DFT (r2SCAN) run on a Ge vacancy near the interface of Al2O3 on Ge(001), 0.6 Å into the Ge from interface 1, the upper (001) face of Ge against Al2O3, at a site bonded to 2 Ge + 2 O (remark: one site in one model; includes a wider rearrangement of the stack; the carrier is trapped on other atoms nearby; its rebonding leaves an atom further out short of a bond; not converged with the cell's size; the same calculation in HSE06 missed its lab check) finished: effective correlation energy U (charge -1) = 0.32 eV
r2SCAN+rVV10 run on W vacancy near the interface of h-BN on monolayer WSe₂, 3.2 Å into the monolayer WSe2 from interface 2, at a site bonded to 6 Se (remark: one site in one model; includes a wider rearrangement of the stack; not converged with the cell's size; the same calculation in HSE06 missed its lab check) finished: effective correlation energy U (charge +1) = 0.49 eV
HSE06+D3(BJ) run on near-interface oxygen vacancy in the a-Al₂O₃/SnO(001) stack, 6.1 Å into the amorphous Al2O3 from interface 2, at a site bonded to 3 Al (remark: one site in one model; not converged with the cell's size; a lower structure may be missing; this method missed its lab check) finished: effective correlation energy U (charge +1) = -1.19 eV
TASK run on O_i near the a-HfO₂/a-SiO₂ interface, 5.0 Å into the amorphous SiO2 from interface 1, bonded to 1 O + 1 Si at charge 0, bonded to 2 Si at charge -2 (remark: one site in one model; the same calculation in HSE06 missed its lab check) finished: effective correlation energy U (charge -1) = 0.10 eV